Calculated properties

With PW91, we obtain for Br6 Cl2 Hf1 Zr1 (P1, triclinic) (remark: doubtful: it includes the strain energy of another functional's geometry) a formation energy referenced to the P2 phases of HfZrCl8 and HfZrBr8 of -0.381 meV atom⁻¹.
Calculations on Br4 Cl4 Hf1 Zr1 (P2, monoclinic) with r²SCAN (remark: doubtful: it includes the strain energy of another functional's geometry) yield a formation energy referenced to the P2 phases of HfZrCl8 and HfZrBr8 of 0.103 meV atom⁻¹.